According to r2SCAN ΔSCF, the metal atom (of those within 4 Å) whose 1s level changes most at an O vacancy (charge +2) in a-InGaZnO₄ obtained at a quenching rate of 270 K ps⁻¹ (remark: not checked against measurements; a learned potential made the glass; without the cell's charged background, about 0.2 eV higher per unit of positive charge; some sites aren't minima in HSE06; some sites include a lasting rearrangement of the glass) has a site-averaged In 3d CLS (13 In sites, site BE minus mean In BE in the defect-free film) of 0.44 eV, a minimum In 3d core-level shift (CLS) across 13 In sites, referenced to the mean In binding energy in the defect-free film of 0.02 eV, an In 3d binding energy minus its mean over In atoms in the defect-free film, highest of 13 sites where the atom in question is In of 0.85 eV, an average In 3d binding energy shift of the 4 In atoms coordinated by 4 O, with respect to the In average in the defect-free film of 0.62 eV and an average In 3d binding energy shift of the 7 In atoms coordinated by 5 O, with respect to the In average in the defect-free film of 0.33 eV.